Computed values

* hexagonal Ga₄TeSe₃ (P6₃mc, no. 186), +1.5% uniaxial strain along [1-100], other dimensions held: rev-vdW-DF2 strain energy per atom 1.163 meV/atom, uniaxial stress (tension positive) 1.167 GPa